According to DFT-PBE, B2 TcV has a net magnetic moment of 0.0 μB/atom.

According to DFT-r2SCAN, Li2WN2 (space group P63/mmc) has a net magnetic moment of 0.0 μB/atom.

According to r2SCAN+rVV10, GaSbO4 (space group P21212) has a net magnetic moment of 0.0 μB/atom.

According to DFT-PBEsol, SrCuSi (space group P63/mmc) has a net magnetic moment of 0.0 μB/atom.

According to r2SCAN+rVV10, Br<sub>2</sub>NbSe<sub>2</sub> (space group C2/m) has a net magnetic moment of 0.0 μB/atom.

At the r2SCAN+rVV10 level, B<sub>4</sub>MgMo<sub>4</sub> (space group Pmmn) shows a net magnetic moment of 0.0 μB/atom.

At the DFT-r2SCAN level, TbNi4Si (space group Cmmm) (remark: 4f moments left out) shows a net magnetic moment of 0.0 μB/atom.

At the vdW-DF3-opt2 level, Br<sub>6</sub>Ca<sub>2</sub>Zn (space group P-31m) shows a net magnetic moment of 0.0 μB/atom.

At the r2SCAN+rVV10 level, C15 NaPt2 (space group Fd-3m) shows a net magnetic moment of 0.0 μB/atom.

According to r2SCAN+rVV10, Cd<sub>4</sub>CsP<sub>3</sub> (space group P4/mmm) has a net magnetic moment of 0.0 μB/atom.

At the DFT-r2SCAN level, CuDySi (space group P6<sub>3</sub>/mmc) (remark: 4f moments left out) shows a net magnetic moment of 0.0 μB/atom.

According to r2SCAN+rVV10, MgNa<sub>3</sub>SSb (space group P4/nmm) has a net magnetic moment of 0.0 μB/atom.

According to DFT-r2SCAN, CrF<sub>4</sub>Fe (space group C2/m) has a net magnetic moment of 0.0 μB/atom.

At the DFT-r2SCAN level, D022 Al<sub>3</sub>Hf shows a net magnetic moment of 0.0 μB/atom.

According to DFT-r2SCAN, CdO<sub>7</sub>P<sub>2</sub>Zn (space group C2) has a net magnetic moment of 0.0 μB/atom.

According to DFT-r2SCAN, NiIn2 (space group Cmcm) has a net magnetic moment of 0.0 μB/atom.

According to DFT-r2SCAN, DyGa<sub>3</sub> (space group Pm-3m) (remark: 4f moments left out) has a net magnetic moment of 0.0 μB/atom.

At the DFT-r2SCAN level, Rb3YV2O8 (space group P-3m1) shows a net magnetic moment of 0.0 μB/atom.

According to r2SCAN+U, K<sub>3</sub>MnO<sub>4</sub> (space group I-42m) has a net magnetic moment of 0.0 μB/atom.

At the DFT-r2SCAN level, AuNiSb<sub>2</sub> (space group Pnnm) shows a net magnetic moment of 0.0 μB/atom.

At the r2SCAN+D4 level, B<sub>4</sub>O<sub>5</sub>S (space group P1) shows a net magnetic moment of 0.0 μB/atom.

At the DFT-HSE06 level, AsLiS2Tm2 (space group P-3m1) (remark: 4f moments left out) shows a net magnetic moment of 0.0 μB/atom.

According to DFT-r2SCAN, IrSbY (space group Pnma) has a net magnetic moment of 0.0 μB/atom.

According to DFT-r2SCAN, PbS<sub>3</sub>Zr (space group Pnma) has a net magnetic moment of 0.0 μB/atom.

According to r2SCAN+rVV10, β-V2O5 (space group P21/m) has a net magnetic moment of 0.0 μB/atom.

According to DFT-r2SCAN, Ca<sub>5</sub>NaO<sub>8</sub>Ta (space group Immm) has a net magnetic moment of 0.0 μB/atom.

According to DFT-r2SCAN, Mg2Ni3P (space group R-3m) has a net magnetic moment of 0.0 μB/atom.

At the r2SCAN+rVV10 level, ITe<sub>2</sub> (space group P2<sub>1</sub>/m) shows a net magnetic moment of 0.0 μB/atom.

According to DFT-r2SCAN, Al<sub>3</sub>Li<sub>2</sub>O<sub>8</sub>Sb (space group R-3m) has a net magnetic moment of 0.0 μB/atom.

At the DFT-r2SCAN level, Er<sub>2</sub>INi<sub>2</sub> (space group Cmmm) (remark: 4f moments left out) shows a net magnetic moment of 0.0 μB/atom.

According to r2SCAN+rVV10, AsSeY (space group P4/nmm) has a net magnetic moment of 0.0 μB/atom.

According to r2SCAN+rVV10, AuBa<sub>2</sub>ScSi<sub>2</sub> (space group P-4m2) has a net magnetic moment of 0.0 μB/atom.